DFT results

Ca3In2O6 (I4/mmm)
functional: r²SCAN+D3(BJ)
electron effective mass m*: 0.34 m₀

Mg2NaCsAsP (Imm2)
functional: PBEsol+D3(BJ)
electron effective mass m*: 0.17 m₀

K5H4Cl (Immm)
functional: r²SCAN
electron effective mass m*: 0.63 m₀

HfCu2Ba2Se3S2 (C2/m)
functional: HISS
electron effective mass m*: 0.42 m₀

SnSr4GeO8 (C2/m)
functional: r²SCAN
electron effective mass m*: 0.38 m₀

Be2BaPAs (I4mm)
functional: r²SCAN
electron effective mass m*: 0.51 m₀

B7P2As3Sb2 (R3m)
functional: LAK
electron effective mass m*: 0.33 m₀

BaSrZr2O6 (Imm2)
functional: GGA-PBEsol
electron effective mass m*: 0.66 m₀